Q: What does PBE give for a neutral missing O atom (v_O) (next to 2 Al and 2 Co) in Al₂Co₃GeO₈ [Imm2] (28-atom supercell) (remark: doubtful)?
A: The mean density of states in a window of roughly ±0.4 eV centred on EF is 0.461 states/eV per atom and the spin polarization near EF is -7.79 %.

Task: estimate the LDA result for CoIr [R3̄m].
Answer: lattice parameter a 2.616 Å, c lattice constant 12.31 Å, density 17.15 g/cm³, average nearest-neighbor distance 2.547 Å and minimum distance between any two atoms 2.547 Å

Task: estimate the LDA result for a neutral N vacancy (next to 3 Si) in Ge3Si3N8 [P-6] (28-atom cell) (remark: doubtful).
Answer: total spin magnetic moment of the cell 0.407 Bohr magnetons and largest atomic spin magnetic moment 0.019 Bohr magnetons

As measured, O2Ti (rutile, P42/mnm) has a mean surface energy of 2.2 J/m² (anhydrous surface).
Q: What does LDA give for a (110)-oriented rutile O₂Ti surface (film 16.1 angstroms in thickness)?
A: The surface energy γ is 0.93 J m⁻².

Q: What does r2SCAN give for a free-standing 2D crystal of GaInS₂ (remark: doubtful)?
A: The ionization potential is 6.82 eV.

Q: What does PBEsol give for a (100)-oriented PbSn surface [Pmma] (film 11.8 angstroms in thickness)?
A: The mean density of states in a window of roughly ±0.2 eV centred on EF is 0.413 states/eV per atom.

Q: What does rev-vdW-DF2 give for neutral interstitial Li (Liᵢ) in Hf₃S₂Se₃Te [P3m1] (36-atom supercell)?
A: The mean density of states in a window of roughly ±0.4 eV centred on EF is 0.208 states/eV per atom.

Task: estimate the r2SCAN result for a substitutional Br impurity at the S site (Br_S) (site 1 of 3) in Pb₄S₃SnTe₂ [Fmm2] (1 in every 9 substituted).
Answer: lattice parameter a 6.224 Å, b 6.247 Å, c lattice constant 31.05 Å, average nearest-neighbor distance at the 6-coordinate dopant site 3.257 Å and relative variation of the volume per atom 2.083 %

Q: What does PBEsol give for YAlO3 [R-3]?
A: The hole effective mass (harmonic mean over directions) is 1.646 mₑ, the Voigt–Reuss–Hill shear modulus is 70.22 GPa, the Young's modulus E in the Hill approximation is 186.3 GPa, the second-order elastic constant C11 is 304.2 GPa, the second-order elastic constant C12 is 158.9 GPa and the second-order elastic constant C13 is 104.9 GPa.

Task: estimate the PBE result for a free-standing 2D crystal of HfSe₂.
Answer: E_vac − E_CBM 4.94 eV

Q: What does PET-MAD-S 1.6 (machine-learned potential) give for CdF₄Sr [R3̄m]?
A: The bulk modulus is 91 GPa.

Q: What does PBE give for a free-standing 2D crystal of NbS₂?
A: The lattice parameter a is 3.341 Å, the average nearest-neighbor distance is 2.483 Å, the vertical distance between the top and bottom atoms is 3.126 Å and the Nb–neighbour distance averaged over the 6 closest atoms is 2.483 Å.

Task: estimate the LDA result for O substituting for N (site 5 of 5) in YSc3InN5 [R3m] (1 in 20) (remark: doubtful: it includes the strain energy of another functional's geometry).
Answer: substitutional energy -2.89 eV

Q: What does PBEsol give for a (001)-oriented AsIr₂S₂Sb surface [P2₁] (film 5.9 angstroms in thickness)?
A: The surface energy γ is 1.29 J m⁻².

Task: estimate the r²SCAN+D3(BJ) result for neutral interstitial Ag (Agᵢ) in Ag₄Bi₄SSe₇ [R3m] (vs. pure elements, 32 atoms/cell) (remark: doubtful).
Answer: formation energy 1.28 eV

Task: estimate the MACE-MPA-0 (machine-learned potential) result for Ce2SiGe [Pmn21].
Answer: heat of formation -0.67 eV/atom